First-principles data

We ran r²SCAN on the (010) facet of HfZrIr intermetallic [#69] and found that its electron work function is 3.59 eV. When Au7Hg [Fm-3m] is calculated with r²SCAN+rVV10, the magnetization M is 0.00 Bohr magnetons per atom. We ran r²SCAN on the (10-12) facet of thallium vanadium oxide (Tl3V5O14) [#157] (remark: perhaps lowered by a distortion) and found that its E_surf is 0.33 J/m2. We ran r²SCAN on the (10-1) facet of Sc6SiS5 [#12] and found that its electron work function is 2.99 eV. We ran r²SCAN on Zn3Se2S [Cc] and found that its K0 is 69 GPa. When barium vanadium nitride (Ba4VN4) [#2] is calculated with r²SCAN+rVV10, the ρ_calc is 5.45 g/cc, the energy above the convex hull of competing phases is 23 meV per atom and the E_coh is 4.76 eV per atom. When CsCl-type CoGa is calculated with r²SCAN, the ρ_calc is 9.17 g/cc, the E_coh is 3.97 eV per atom and the D(EF) is 0.313 per eV per atom. We ran r²SCAN on the (112) facet of La4Ir intermetallic [#141] and found that its E_surf is 0.73 J/m2.